Calculated properties

* Fe3CoPdNi (space group P4mm): PET-OMat-S (machine-learned potential) C11 132.2 GPa, C12 181.1 GPa, C13 120.7 GPa, C33 215.6 GPa, C44 88.70 GPa
* carbon (space group I4/mmm): vdW-DF3-opt2 (remark: doubtful: the cell is unstable against strain in DFT) C11 -102.5 GPa, C12 630.5 GPa, C13 -9.17 GPa, C33 125.9 GPa, C44 -17.05 GPa
* In9GaPb2 (space group P4/mmm): PET-OMat-S (machine-learned potential) (remark: doubtful: it relaxed to a cell whose proportions differ from the given one's by over 8%) C11 30.87 GPa, C12 36.00 GPa, C13 33.00 GPa, C33 35.75 GPa, C44 2.24 GPa
* PdTi (space group Pm-3m), pressurized to 16 GPa: EAM (force field) C11 215.7 GPa, C12 216.6 GPa, C44 107.9 GPa
* Ni5Au3In4 (space group P3m1): PET-OMat-S (machine-learned potential) C11 169.9 GPa, C12 109.2 GPa, C13 82.44 GPa, C33 110.2 GPa, C44 -0.76 GPa
* ScRhH6 (space group R-3m), cell parameters taken from YRhH6: PET-OMat-S (machine-learned potential) C11 98.65 GPa, C12 26.59 GPa, C13 25.38 GPa, C33 113.5 GPa, C44 -42.69 GPa
* CClAs (space group I4mm): MACE-MPA-0+D3(BJ) (machine-learned potential) C11 10.35 GPa, C12 8.81 GPa, C13 4.89 GPa, C33 41.28 GPa, C44 -1.33 GPa
* GdPtPO (space group P4/nmm): SevenNet-0 (machine-learned potential) (remark: doubtful: it relaxed to a cell whose proportions differ from the given one's by over 8%) C11 145.5 GPa, C12 85.17 GPa, C13 54.48 GPa, C33 80.53 GPa, C44 -11.85 GPa
* Li3GaTe4 (space group I-42m): PET-OMat-S (machine-learned potential) (remark: doubtful: the cell is unstable against strain in DFT) C11 22.93 GPa, C12 18.87 GPa, C13 18.04 GPa, C33 48.55 GPa, C44 9.68 GPa
* Fe5GaSn2 (space group I4/mmm): GGA-PBEsol C11 199.1 GPa, C12 133.9 GPa, C13 141.3 GPa, C33 167.2 GPa, C44 104.4 GPa, Poisson's ratio (Voigt–Reuss–Hill average) 0.340
* gold (space group I4/mmm): EAM (force field) (remark: doubtful: it relaxed to a cell whose proportions differ from the given one's by over 8%) C11 151.8 GPa, C12 167.5 GPa, C13 151.0 GPa, C33 167.7 GPa, C44 43.05 GPa
* LaN2 (space group Fm-3m): AM05 (remark: doubtful: the cell is unstable against strain in DFT) C11 18.28 GPa, C12 148.2 GPa, C44 32.92 GPa
* Hf2TaV3C4 (space group P-3m1): MACE-MPA-0 (machine-learned potential) C11 320.1 GPa, C12 93.16 GPa, C13 88.47 GPa, C33 381.6 GPa, C44 -319.6 GPa
* iron (space group Fm-3m): CHGNet 0.3.0 (machine-learned potential) C11 40.30 GPa, C12 63.30 GPa, C44 67.34 GPa
* RuFe3Zn4 (space group P4/mmm): PET-OMat-S (machine-learned potential) (remark: doubtful: the cell is unstable against strain in DFT) C11 111.6 GPa, C12 155.9 GPa, C13 106.5 GPa, C33 224.7 GPa, C44 78.63 GPa
* Au9AlSn2 (space group P4/mmm): MACE-MPA-0 (machine-learned potential) C11 107.1 GPa, C12 100.1 GPa, C13 89.32 GPa, C33 92.10 GPa, C44 -7.47 GPa
* La2FeTe (space group R-3m): SevenNet-l3i5 (machine-learned potential) C11 32.97 GPa, C12 50.87 GPa, C13 24.66 GPa, C33 71.68 GPa, C44 -8.51 GPa
* yttrium bismuthide (space group Pm-3m): MACE-MPA-0 (machine-learned potential) (remark: doubtful: the cell is unstable against strain in DFT) C11 42.12 GPa, C12 52.30 GPa, C44 -8.32 GPa
* CrMn2Ni (space group Fm-3m): r²SCAN (remark: doubtful: the cell is unstable against strain in DFT) C11 -102.3 GPa, C12 -180.1 GPa, C44 100.8 GPa, arithmetic mean of the Voigt and Reuss shear moduli 55.78 GPa, E_Hill 147.2 GPa, Poisson's ratio (Voigt–Reuss–Hill average) 0.320
* Heusler InMnAu2, cell parameters taken from MgMnAu2: SevenNet-l3i5 (machine-learned potential) C11 134.7 GPa, C12 139.6 GPa, C44 26.43 GPa
* La3Mn2O7 (space group I4/mmm): CHGNet 0.3.0 (machine-learned potential) C11 138.2 GPa, C12 101.8 GPa, C13 84.06 GPa, C33 163.8 GPa, C44 -23.13 GPa
* CClSb (space group I4mm), pressurized to 1.5 GPa: PET-OMAD-S+D3(BJ) (machine-learned potential) C11 14.60 GPa, C12 16.56 GPa, C13 5.29 GPa, C33 41.55 GPa, C44 -9.39 GPa
* Nb3Pb2 (space group P4/mbm): PET-OMat-S (machine-learned potential) C11 -602.2 GPa, C12 885.3 GPa, C13 99.91 GPa, C33 154.9 GPa, C44 75.87 GPa
* silver hexafluorotitanate (space group P-31m): GGA-PBEsol (remark: doubtful: the cell is unstable against strain in DFT) C11 64.93 GPa, C12 55.12 GPa, C13 65.87 GPa, C33 90.18 GPa, C44 3.90 GPa
* NiFe (space group Pm-3m): PET-OMat-S (machine-learned potential) (remark: doubtful: the cell is unstable against strain in DFT) C11 21.87 GPa, C12 187.1 GPa, C44 94.76 GPa
* NaCrTe2 (space group R-3m), cell parameters taken from AgCrTe2: PET-OMat-S (machine-learned potential) C11 64.54 GPa, C12 24.32 GPa, C33 147.5 GPa, C44 -20.75 GPa
* potassium hydroxide (space group R3m): BLYP (remark: doubtful: the cell is unstable against strain in DFT) C11 23.85 GPa, C12 27.73 GPa, C13 8.83 GPa, C33 18.47 GPa, C44 11.68 GPa
* Lu3O4Br (space group P4/mmm): GGA-PBEsol (remark: doubtful: the cell is unstable against strain in DFT) C11 193.4 GPa, C12 74.29 GPa, C13 19.31 GPa, C33 92.25 GPa, C44 -12.38 GPa
* V3Te4 (space group R-3): GGA-PBEsol (remark: doubtful: the cell is unstable against strain in DFT) C11 40.04 GPa, C12 84.63 GPa, C13 38.98 GPa, C33 72.97 GPa, C44 -82.25 GPa
* CS2 (space group P42/mnm), at 4 GPa: LDA C11 32.82 GPa, C12 35.87 GPa, C13 25.10 GPa, C33 45.99 GPa, C44 11.40 GPa
* KCuMnCl6 (space group P312): GGA-PBEsol (remark: doubtful: the cell is unstable against strain in DFT) C11 25.35 GPa, C12 42.04 GPa, C13 12.01 GPa, C33 18.45 GPa, C44 4.27 GPa
* Co2NiPt2 (space group R3m): GGA-PBEsol (remark: doubtful: the cell is unstable against strain in DFT) C11 361.7 GPa, C12 206.2 GPa, C13 152.6 GPa, C33 402.9 GPa, C44 -4.69 GPa